Computed values

Crystal & Symmetry & System & Method & Remark & Surface energy [J/m2] \\
\hline
alpha-nickel monosulfide & P6$_{3}$/mmc, No. 194 & (11-20) surface, film thickness 3.4 Å & PBE & doubtful: it includes the strain energy of another functional's geometry & 0.04 \\
t-hafnium dioxide & - & (100) surface, film thickness 10.8 Å & SevenNet-l3i5 (machine-learned potential) & - & 0.95 \\